Simulation summary

We ran HSE06 on r2SCAN geometries on an In atom (bonded to 6 O; 3.66 Å from the defect) at an O vacancy holding one H (charge +1; as H on metal; the missing O was bonded to 2 In and 1 Zn; nearest metals In at 1.9 Å, In at 2.0 Å, In at 3.2 Å, Zn at 3.4 Å and In at 3.4 Å) in amorphous InGaZnO4 of low density (5.53 g/cm³) (remark: such values missed their lab check, which had only other elements; a learned potential made the glass; includes a lasting rearrangement of the glass) and found that its C_Q(¹¹⁵In) is -327 MHz.